DFT results

Calculations on a free-standing (111) slab of polar orthorhombic (Pca21) HfO2 with 5 cation layers (polar axis c, with 5 H2O taken up on each face per 45 Å² cell) with PBEsol on r2SCAN+rVV10 geometries (remark: the same calculation in r2SCAN+rVV10 missed its lab check; includes the effect of the field from its faces' net charge) yield an adsorption energy per H2O relative to the bare film (negative if favorable) of -1.074 eV.
With transition-state theory on optB88-vdW//r2SCAN+rVV10, we obtain for the reaction O-H* + HfCp2Cl2 → O-Hf(C5H5)2Cl* + HCl (HfCp2Cl2 = dichlorobis(cyclopentadienyl)hafnium) at a full inhibitor layer of (dimethylamino)trimethylsilane (bound by SiMe3(NMe2) + H* → SiC3H9* + C2H7N; 2.8 per nm²) on amorphous SiO2 with 4.1 OH per nm² (1.45 nm² cell, gas at 10 Pa) (remark: not checked against measurements; a higher saddle may lie on the way; one patch of a glass that a learned potential made; the slab has a lower form; with estimated vibrations) a lg(r_net / s⁻¹) per site, competing pathways excluded, T = 150 °C of -31.3, a lg(r_net / s⁻¹) per site, competing pathways excluded, T = 250 °C of -25.9 and a lg(r_net / s⁻¹) per site, competing pathways excluded, T = 350 °C of -22.3.
Calculations on the neutral complex [TiO(H2PO4)2(H2O)3] in water (distorted octahedral, singlet, ligand bound by 2 phosphoryl O, protonated at phosphoryl O ×4; ligand, in any protonation state: phosphate) with B3LYP-D4/C-PCM with no outer waters yield an O-H bond distance (most positive H) of 0.971 Å, a zero-point energy of 411.7 kJ mol⁻¹ and a CN(Ti) of 6.
Calculations on gaseous TaOF (name: fluorooxotantalum) with ωB97X-D3(BJ) yield a vibrational zero-point energy of 0.121 eV.
Calculations on ion-pair production in the gas phase (e + Al(SiCl3)Cl2 → Al(SiCl3)Cl⁺ + Cl⁻ + e) with r2SCAN-D4//ωB97X-D3(BJ) (remark: not checked against measurements) yield a thermodynamic threshold (T = 0 K) of 8.58 eV.
Calculations on C14 Laves phase ZrRe2 (r2SCAN structure) with HSE06 yield a ⟨v_F⟩ of 5.06 ×10⁵ m/s.
Calculations on gaseous V(SH) (name: (sulfanyl)vanadium) with ωB97M-V without VV10//ωB97X-D3(BJ) yield a total dipole moment of 4.34 D.
With LAK + Landauer transport, we obtain for interstitial O at the asymmetric 77° grain boundary (9 -5 -4 -3)/(-3 8 -5 -7) in hcp Ru (site ranked 73 of 116 from the most stable by a learned potential, 1.09 solute atoms per nm²) (remark: the same calculation in r2SCAN missed its lab check on pure metals' clean boundaries) a change in specific resistance relative to the clean grain boundary of 0.065 fΩ m², a Sharvin-corrected specific resistance of 0.778 fΩ m², a ⟨R⟩ for electrons impinging from the (9 -5 -4 -3) grain of 53.6 %, a ⟨R⟩ for electrons impinging from the (-3 8 -5 -7) grain of 57.1 % and a G/A (Landauer) of 0.7116 ×10¹⁵ S/m².
With HSE06-D3//r2SCAN+rVV10, we obtain for HfCp(NMe2)3 adsorbed on chlorinated rutile TiO2(110), with 2.6 terminal Cl and 2.6 bridging Cl per nm² (coverage 0.87 per nm², intact) (remark: not checked against measurements; the program warned about an electronic state; the gap nearly closes, so it's sensitive to the cell and method; depends on the slab's thickness) an adsorption energy, negative when adsorption is favourable of -1.31 eV.
With PBEsol, we obtain for SrPd2Bi2 [P21/m] (r2SCAN structure, axes b < a < c) (remark: without dispersion, so weakly bound layers or chains may lie too far apart) a resistivity times electron mean free path (same λ for all states, from the directional mean of the conductivity) of 19.2 ×10⁻¹⁶ Ω m².
With optB88-vdW//rev-vdW-DF2, we obtain for SiHCl(ads) → SiCl(ads) + H(ads) on Si-terminated NiSi2(111) (remark: not checked against measurements) a reaction energy at infinite separation of the adsorbed species of 0.03 eV.
Calculations on an isolated system of two neutral cobalt atoms (lowest electronic state found, relative to the separate atoms) with scalar-relativistic CCSD(T) (remark: not checked against measurements) yield an E_int at R = 0.6 Å of 589.2 eV, an E_int at R = 0.7 Å of 322.7 eV, an E_int at R = 0.8 Å of 185.8 eV, an E_int at R = 0.9 Å of 109.1 eV, an E_int at R = 1 Å of 64.55 eV and an E_int at R = 1.1 Å of 38.01 eV.
With LAK on r2SCAN geometries, we obtain for an O atom (bonded to 3 In and 1 Ga; 2.95 Å from the defect) at interstitial H (charge -1; as H on metal; nearest metals Ga at 1.6 Å, Ga at 2.5 Å, Ga at 2.5 Å, In at 2.9 Å and Ga at 3.2 Å) in indium gallium oxide (amorphous, 1 In per 1 Ga) (remark: such values missed their lab check; a learned potential made the glass; usually not the lowest form at this charge) an oxygen-17 quadrupolar coupling C_Q of -1.54 MHz.
Calculations on CH2N(ads) → HCN(ads) + H(ads) on TiSi(210) (Si termination, b < c < a setting) with RPBE//rev-vdW-DF2 yield a barrier height from the adsorbed reactant to the transition state of 1.41 eV.
Calculations on C2H2(ads) → CHC(ads) + H(ads) on Al-terminated Al3Ta(110) with harmonic transition-state theory on RPBE//rev-vdW-DF2 yield a log10 k_f(200 °C) in s⁻¹ of 1.1, a log10 k_f(300 °C) in s⁻¹ of 3.3, a log10 k_f(400 °C) in s⁻¹ of 4.8, a log10(k_rev/s⁻¹) at 300 °C, per site at unit coverages of 7.3 and a log10 of the reaction probability per gas-surface collision at 300 °C of -3.9.
Calculations on one N2 molecule in Si2N2O in the amorphous state (at one cell's bottleneck, in a ring of 8 Si, 6 N and 2 O atoms, centred 1.54 Å from the nearest atom of the undisturbed glass, closest contact N to O 2.27 Å) with transition-state theory on r2SCAN+rVV10 (remark: not checked against measurements; a learned potential made the glass; for the intact gas, which may also react with the glass; uncertain by an order of magnitude or more; a real film may be far more permeable) yield a decadic logarithm of the gas permeability coefficient in mol·m⁻¹·s⁻¹·Pa⁻¹ for that cell at infinite dilution and 25 °C of -90.7, a decadic logarithm of the gas permeability coefficient in mol·m⁻¹·s⁻¹·Pa⁻¹ for that cell at infinite dilution and 200 °C of -62.9, a decadic logarithm of the gas permeability coefficient in mol·m⁻¹·s⁻¹·Pa⁻¹ for that cell at infinite dilution and 400 °C of -48.7 and a decadic logarithm of the gas permeability coefficient in mol·m⁻¹·s⁻¹·Pa⁻¹ for that cell at infinite dilution and 900 °C of -34.3.